DFT results

When ordered Y2Si1.5Ge1.5 [Cm] is calculated with vdW-DF-cx (remark: doubtful: it includes the strain energy of another functional's geometry), the energy relative to the composition-weighted average of Y2Ge3 and Y2Si3 in their Immm forms is 6.477 meV atom⁻¹.